4H-SiC [P63mc], S on C's site next to vanadium (V, which isn't a vacancy) on Si's site, 4H polytype, charge +1, spin 1, on the quasi-cubic site of C and the quasi-cubic site of Si, about C3v symmetry, nucleus: Si with 4 C at 1.85 to 1.93 Å, 2.71 Å from the atom with the most spin, mean of 3 alike | HSE (remark: the isotropic part lacks core polarization) | isotropic ²⁹Si hyperfine coupling a -17.8 MHz | axial ²⁹Si hyperfine coupling b (A∥ = a + 2b) -0.84 MHz